First-principles data

Compound; Space group; Theory; Density of electronic states g(E) within roughly 0.2 eV on either side of the Fermi level [states/eV per atom]; Average vF [10⁵ m/s]
InPd2Zn; Fm-3m; M06-SX; 0.270; 13.29